Calculated properties

Crystal, Symmetry, Case, Method, Remark, Result
AlB2-type TaB2, P6/mmm, -, AM05, doubtful, mean density of states in a window of roughly ±0.4 eV centred on EF 0.318 states/eV per atom
ordered SnSi₁.₅Ge₁.₅C, P1, -, r2SCAN, -, mean density of states in a window of roughly ±0.4 eV centred on EF 0.107 states/eV per atom
G-phase Ti₆Ni₁₆Ge₇, -, -, r2SCAN, -, mean density of states in a window of roughly ±0.4 eV centred on EF 0.644 states/eV per atom
TiAl3O6, R3, -, PBE, doubtful, mean density of states in a window of roughly ±0.4 eV centred on EF 0.320 states/eV per atom; spin polarisation of the electronic states near the Fermi level 98.85 %
ordered Sn₀.₅Ge₀.₂₅Si₀.₂₅, R3m, -, SCAN, -, mean density of states in a window of roughly ±0.4 eV centred on EF 0.034 states/eV per atom
RuCo₂Ni₂, R3̄m, "Mn_Ni, 25% Mn doping", PBE, -, mean density of states in a window of roughly ±0.4 eV centred on EF 1.333 states/eV per atom; spin polarisation of the electronic states near the Fermi level -35.01 %; net magnetic moment of the simulation cell (spin only) 7.833 μB; maximum site-projected spin moment 1.778 μB
PtGeSb₂Te₅, P3m1, "Ga_Ge, 1 of 4 replaced", rev-vdW-DF2, -, mean density of states in a window of roughly ±0.4 eV centred on EF 0.507 states/eV per atom
ordered TlAlPSb₀.₅As₀.₅, Pm, -, r2SCAN, -, mean density of states in a window of roughly ±0.4 eV centred on EF 0.088 states/eV per atom; ΔH_mix relative to TlAlPAs (P3m1) and TlAlPSb (P3m1) 6.884 meV atom⁻¹
IrRu2Fe6Ni3, Cmmm, -, PBE, "doubtful: the average over energy may be far from the value at the Fermi level itself, and can even change the other way", mean density of states in a window of roughly ±0.4 eV centred on EF 1.308 states/eV per atom; spin polarisation of the electronic states near the Fermi level -7.24 %
HfZrTi2N4, I4/mmm, "Ta substituting for Hf, 1 in 4", PBE, -, mean density of states in a window of roughly ±0.4 eV centred on EF 0.419 states/eV per atom
A15 Nb₃Ge, -, "Sb_Ge, 12.5% Sb doping", PBEsol, doubtful, mean density of states in a window of roughly ±0.4 eV centred on EF 0.959 states/eV per atom
WVN₂, P6₃/mmc, "neutral Bᵢ, 32-atom supercell", revTPSS, -, mean density of states in a window of roughly ±0.4 eV centred on EF 0.313 states/eV per atom
Si2CGe, P-4m2, "neutral Ge-on-Si antisite, under -1% of biaxial strain in the (001) plane (on the ordered crystal's own axes), 32-atom cell", PBE, -, mean density of states in a window of roughly ±0.4 eV centred on EF 0.192 states/eV per atom
B₄N₃As, Pmm2, -, MS2, -, mean density of states in a window of roughly ±0.4 eV centred on EF 0.015 states/eV per atom
rock-salt HfN, Fm-3m, -, r2SCAN, -, mean density of states in a window of roughly ±0.4 eV centred on EF 0.292 states/eV per atom
Al₈BC₅, R3̄m, -, PBEsol, doubtful, mean density of states in a window of roughly ±0.4 eV centred on EF 0.169 states/eV per atom